Simulation summary

According to HSE, Nᵢ in ordered Hf₀.₅Zr₀.₅O₂ (Pc) (total spin moment of 0 μB in the +3 charge state and 1 μB in the +2 charge state, with a metastable structure in the +2 charge state) (remark: one vibration describes it poorly; from an extrapolated curve; such values missed their lab check) has a Huang–Rhys factor in charge state +2, starting from the geometry of charge state +3 of 120.

At the HSE level, interstitial Ca in diamond cubic Si (Fd-3m) (charge 0, spin 1, about C3v symmetry, nucleus: Ca with 10 Si at 2.56 to 2.82 Å, part of the defect and with the most spin) (remark: probably depends on the cell's size) shows an eQV_zz/h for ⁴³Ca of -0.36 MHz, an asymmetry parameter of the electric-field-gradient (EFG) tensor of 0.00, a net spin within the atom's Voronoi cell of 0.123 electrons, a s-projected spin magnetization within the atom's PAW sphere of 0.003 electrons and an integrated d spin density inside the atomic PAW sphere of 0.080 electrons.

At the rev-vdW-DF2 level, the reaction Mo(CH2CHCH2)Cp(CO)2* → Mo(CH2CHCH2)Cp(CO)* + CO* on Mo(111) (remark: this method puts whole depositions too far uphill; an adsorbate's ring lies on the surface, and has nearly left its metal) shows a Δ_rE for separately adsorbed species of -0.49 eV.

At the r²SCAN level, an O atom (bonded to 1 In and 2 Ga; 3.93 Å from the defect) at interstitial H (charge -1; as H on metal; nearest metals In at 1.8 Å, In at 2.0 Å, Ga at 2.7 Å, Ga at 2.9 Å and Ga at 3.0 Å) in amorphous InGaO_x (In/Ga = 1/2) (remark: such values missed their lab check; a learned potential made the glass; usually not the lowest form at this charge) shows a C_Q(¹⁷O) of -5.33 MHz and an EFG tensor asymmetry of 0.61.

According to r2SCAN-D4//ωB97X-D3(BJ), gaseous Nb(iPr)F4 (name: tetrafluoro(isopropyl)niobium) (remark: not checked against measurements) has an ionization energy without geometry relaxation of 9.83 eV, an adiabatic IP of 8.70 eV, an electron affinity at the fixed neutral geometry of 0.74 eV, an AEA of 1.32 eV and a vertical detachment energy of the anion of 1.76 eV.

At the rev-vdW-DF2 level, the reaction SiCl4* → SiCl3* + Cl* on Si-terminated tetragonal MoSi2(112) precovered with 8.1 Cl per nm² (1.24 nm² cell) (remark: this method missed its lab check on clean surfaces' barriers; the surface itself rearranges; the layer has a lower arrangement that the search missed; the saddle has no imaginary mode on a rigid slab; the layer rearranges into a higher form than its reference, and a lower one may exist; may include a further rebuilding of the surface; the saddle is mainly another motion than the bond's breaking) shows an activation barrier relative to the adsorbed reactant of 2.48 eV.

At the r2SCAN on HSE06 geometries level, a nearest-neighbor Fe_Ga–Nᵢ pair in GaN (charge -1, spin 3/2, about Cs symmetry, nucleus: Ga with 4 N at 1.91 to 1.98 Å, 3.24 Å from the atom with the most spin, mean of 2 alike) shows a C_Q(⁶⁹Ga) of -12.9 MHz and a net spin within the atom's Voronoi cell of 0.005 electrons.

According to HSE06//r2SCAN+rVV10, initially bare m-ZrO₂(-111) after adsorption of 1.5 HCl/nm² (surface area of 1.33 nm² per cell) has a highest occupied energy level in the top half of the slab with respect to vacuum of -7.79 eV and a conduction band edge of the slab's upper half on the absolute (vacuum) scale of -2.53 eV.

According to r²SCAN, Mgᵢ in ordered Ga₀.₂₅Al₀.₇₅P (P-43m) (ordered phase of the alloy) has a nearest-neighbor Mg-P distance (charge state 0) of 2.41 Å.

At the ωB97M-V/SMD//B3LYP-D4 level, the aqueous cleavage of the Si-C bond of Si(OH)F2-CH2SiH3 (a cluster model of SiC or SiCO) by water (helped by ethylenediamine) (associative attack at 1 molar etchant, with 3 more water molecules included explicitly) (remark: this method missed its lab check) shows a G(reactant complex) − G(separated reactants) at 25 °C of -8.9 kJ/mol, a ΔG‡(TS1) vs. separated reactants (Si–O formation + H transfer, 25 °C) of 40.7 kJ/mol, a free energy ΔG of the reaction intermediate referenced to infinitely separated reactants (adduct, 25 °C) of -13.7 kJ/mol, a ΔG(25 °C) for separated reactants → TS2 (2 H transfers accompanying Si–C cleavage) of 117.6 kJ/mol and a free energy of the product complex with respect to the isolated reactants at 25 °C of -88.9 kJ/mol.

At the r2SCAN+rVV10 level, the band of the bend of OH bonded to Hf and Si (mixed with the bend of OH bonded to Hf; Hf-O stretch of OH bonded to Hf; the lower in wavenumber of 2 such; 2 modes per cell) at the reacting site before the step Hf-O-H* + SiMe3(NMe2) → Hf-O-SiMe3* + HNMe2 (earlier: HfCl4 binds at O-H and loses Cl as HCl, then H2O replaces the grafted group's Cl with OH, releasing HCl (three times)) on hydroxylated (101) face of α-cristobalite SiO₂ with 4.9 OH nm⁻² present as single silanols (in-plane cell area of 1.6 nm²) (remark: such values missed their lab check in r2SCAN+rVV10; less sure, as it couples to atoms that were held) shows a lowest harmonic frequency in the band of 528 1/cm and a harmonic wavenumber of the highest mode in the band of 539 1/cm.

At the RPBE level, a nearest-neighbor Pd_Pt–V_Pt pair in Pt (in the lowest-energy configuration along its migration path) (remark: a rival form or path lies close; the same calculation in PBEsol missed its lab check) shows a one third of the trace of the isotropic elastic dipole tensor, Tr(P)/3 (positive if the defect expands the lattice) of -10.5 eV.

At the r²SCAN level, the coherent Ir(111)/Ru(0001) interface doped with Cu (solute replaces Ir, solute–interface distance 3.3 Å, concentration 1 atom per 0.77 nm², surface meshes matched 1:1, azimuthal rotation 0°, epitaxial strains in Ru of 0.5% and 0.5%) (remark: not checked against measurements; an idealized interface, with no sites tried inside the Ru) shows a segregation energy ΔE_seg from a bulk Ir substitutional site (negative if bound) of -0.04 eV.

At the HSE06 on r2SCAN geometries level, an O atom (bonded to 2 In and 1 Ga; 3.16 Å from the defect) at interstitial H (charge +1; as a hydroxyl; nearest metals In at 2.5 Å, In at 2.6 Å, In at 2.8 Å, Ga at 2.9 Å and In at 3.0 Å) in amorphous InGaO_x (In/Ga = 2/1) (remark: such values missed their lab check; a learned potential made the glass; includes a lasting rearrangement of the glass) shows a C_Q(¹⁷O) of 3.15 MHz.

At the rev-vdW-DF2 level, the reaction Al(C2H5)(Cp)* → Al(C2H5)* + (Cp)* on Al/Sc-terminated Al3Sc(111) shows an Al-C separation at the saddle point for the dissociating bond of 2.34 Å, a rigid-slab imaginary frequency at the first-order saddle point, given as a positive number of 14 1/cm, a net QTAIM charge on the adsorbate in the transition state of -0.19 e and a zero-point vibrational energy correction to the forward reaction barrier of 0.00 eV.

According to r2SCAN+rVV10, a surface O atom (bonded to H and 2 La, and to Hf of the adsorbate; 0.1 Å below the adsorbate-free surface's top heavy atom) beside the adsorbed product of the step O-Hf(C5H5)(NMe2)2* + H2O → O-Hf(C5H5)(NMe2)(OH)* + HNMe2 (earlier: HfCp(NMe2)3 binds at O-H and loses NMe2 as HNMe2) on (0001) face of hexagonal-phase La₂O₃ after hydroxylation, with OH at an areal density of 10.0 nm⁻² (coverage 0.83 × 10¹⁴ cm⁻²) (remark: one of several forms of this termination; the surface is metastable, as it has a lower form; the product may have lower forms) has an O–H bond length of 0.97 Å, an O-La bond length (min) of 2.56 Å, a d_max(O–La) of 2.63 Å and a r(O_surf–Hf_ads) of 2.29 Å.